Computed values

| crystal | case | functional | remark | energy relative to the bulk rutile (P42/mnm) phase and free HF and H2O at 0 K [meV per cation] |
|---|---|---|---|---|
| a free-standing (001) film of 10 cation layers cut from rutile (P42/mnm) TiO2 | 2×2 cell, with 2 × (O replaced by 2 F) on each face per 84 Å² cell | PBEsol on r2SCAN+rVV10 geometries | not checked against measurements; these methods wrongly put other TiO2 phases below rutile | 137.5 |